formula	space group	system	functional	max. displacement of host atoms [angstrom]
tetragonal Nb₂MoSi₂	P4/mbm	neutral point defect Cᵢ, 30 atoms/cell	DFT (r2SCAN)	0.206
trigonal Ba₃Sc₂WO₉	P3̄m1	neutral point defect Hᵢ, 30 atoms/cell	DFT (r2SCAN)	0.203